## CuRhSe₂S₂ (space group P2₁/c, monoclinic)
r2SCAN results
mean atomic volume: 17.6 Å³/atom